First-principles data

bare RuAl(110), N atom (bonded to 2 C and Si) of intact adsorbed SiH3(NiPr2), coverage 1.00 per nm² | RPBE ΔSCF on r2SCAN+rVV10 geometries (remark: its lab check passed, but had no case like this; at best metastable, as a reacted form is lower) | N 1s core-electron binding energy (CEBE) from E_F on a scale anchored to one measured line: 398.45 eV
InGaZnO4 (amorphous, quench rate = 270 K/ps), O atom (bonded to 1 In and 2 Ga; 3.21 Å from the defect) at an O vacancy holding two H (charge 0; as two H on metals; the missing O was bonded to 2 In, 1 Ga and 1 Zn; nearest metals Ga at 1.8 Å, In at 2.2 Å, In at 2.3 Å, Zn at 2.3 Å and In at 3.6 Å) | HSE06 on r2SCAN geometries (remark: such values missed their lab check; a learned potential made the glass) | nuclear quadrupole coupling constant C_Q of ¹⁷O: 4.69 MHz
the gas-phase dissociative electron attachment e⁻ + Hf(CH2tBu)Cl3 → HfCl3 + CH2tBu⁻ | ωB97M-V//ωB97X-D3(BJ) (remark: not checked against measurements) | 0 K thermochemical threshold energy: 3.19 eV
Mo(CO)5 + H2O → MoH(OH)(CO)5 (gas phase, oxidative addition) | CCSD(T)//ωB97X-D3(BJ) (remark: the same calculation in ωB97M-V missed its lab check on transition metals' reaction enthalpies) | H(products) − H(reactants) at 298 K: 19.3 kJ/mol
gas-phase dissociative ionization e⁻ + WO(OMe) → W(OMe)⁺ + O + 2 e⁻ | B2GP-PLYP-D3(BJ)//ωB97X-D3(BJ) (remark: not checked against measurements) | 0 K thermochemical threshold energy: 14.84 eV
hydroxylated α-Al2O3(0001), with 15.3 bridging OH per nm², band of the skeletal bend at Al bonded to six O (mixed with the Al-O stretch of OH bonded to two Al and Mo; Al-O stretch of O bonded to two Al and Mo; one mode per cell) at the reacting site after the step O-H* + O-MoF5* → (O)2MoF4* + HF (earlier: MoF6 binds at O-H and loses F as HF), 1.4 nm² cell | GGA-PBEsol (remark: such values missed their lab check in r2SCAN+rVV10; the product may have lower forms; less sure, as it couples to atoms that were held) | harm. freq.: 632 cm⁻¹
amorphous indium gallium zinc oxide with an atomic ratio of In:Ga:Zn = 2:1:3, Zn atom (bonded to 4 O; 3.85 Å from the defect) at an O vacancy (charge +2; the missing O was bonded to 2 In, 1 Ga and 1 Zn; nearest metals In at 2.4 Å, In at 2.5 Å, Zn at 2.6 Å, Ga at 2.8 Å and Zn at 2.9 Å) | r²SCAN (remark: not checked against measurements; a learned potential made the glass; without the cell's charged background, about 0.2 eV higher per unit of positive charge; with the core hole its sign may differ) | Zn 1s XPS binding energy shift (initial-state approximation) referenced to the mean of all Zn sites in the defect-free film: -0.15 eV | initial-state Zn 1s core-level binding energy shift relative to the same atom in the defect-free structure: -0.03 eV
monoclinic gallia, N atom occupying an O lattice site (N_O), charge +2, spin 1/2, on the O site with 3 Ga at a mean 1.91 Å, about C1 symmetry, nucleus: Ga with 5 O at 1.90 to 2.00 Å, 2.98 Å from the atom with the most spin | HSE | ⁶⁹Ga quadrupole coupling constant: 29.0 MHz | asymmetry parameter of the electric-field-gradient (EFG) tensor: 0.29 | Voronoi atomic spin population ρ: 0.006 electrons | s-orbital spin population in the atom's PAW sphere: -0.001 electrons | d-orbital spin population in the atom's PAW sphere: 0.001 electrons
Ru(0001), with a quarter layer of O in hcp hollows (2×2), surface Ru atom (bonded to 9 Ru, and to N of the adsorbate; 1.1 Å below the adsorbate-free surface's top heavy atom) beside intact adsorbed imidazole, coverage 0.99 per nm² | RPBE ΔSCF on r2SCAN+rVV10 geometries (remark: its lab check passed, but had no case like this) | Ru 3d5/2 core-electron binding energy (CEBE) from E_F on a scale anchored to one measured line: 279.74 eV | Ru 3d5/2 chemical shift referenced to the substrate's own Ru 3d5/2 line: -0.25 eV
oxygen-deficient m-HfO2, S.G. P21/c, 1.56% of the oxygen sublattice vacant without charge compensation, clamped to the polar phase's (111) plane at -2% biaxial strain, in its own lowest orientation, Hf32O63 cell | r2SCAN+rVV10 (remark: the monoclinic phase is strongly distorted) | crystallographic density: 10.239 g/cm³ | effective polar optical phonon frequency: 319 cm⁻¹
Cl substituting for Ni at the Σ5 (310)[001] symmetric tilt grain boundary in CsCl-type NiAl, 1.29 solute atoms per nm² | r²SCAN (remark: not checked against measurements) | segregation energy from the same sort of site in bulk NiAl (negative if bound) at the most stable site: -2.00 eV
Cl_i defect in amorphous In-Ga-Zn oxide, cation ratio In:Ga:Zn = 10:1:1, at a site where it rests at charge -1 as a chloride ion, with Cl bonded to In at 2.65 Å, In at 2.69 Å, In at 2.99 Å, In at 3.00 Å, Fermi level at the conduction band minimum, against ½Cl2 | HSE (remark: a learned potential made the glass; not checked against measurements; one site in one model) | defect formation energy E^f[X^q] for q = -1: -0.56 eV